Simulation summary

ZnCuNi2 (space group C2/m, monoclinic) by r2SCAN → volume 11.2 Å³ per atom
ZnCeLaCa (space group I4/mmm, tetragonal) by PBEsol → transverse speed of sound in a polycrystal 1.669 km/s, elastic Debye temperature 177.5 K
TaAs (space group I41md, tetragonal) by r2SCAN → volume 17.3 Å³ per atom
ScY2Mg3 (space group P4/mmm, tetragonal) by WC → volume 25.3 Å³ per atom